| Crystal | Space group | Theory | Colour parameter L* | CIE 1976 a* coordinate | b* coordinate in CIELAB colour space | CIELAB chroma C* |
|---|---|---|---|---|---|---|
| Nb₅Ru₆Sb | Immm, no. 71 | r2SCAN | 81 | 0.00 | -1 | 1 |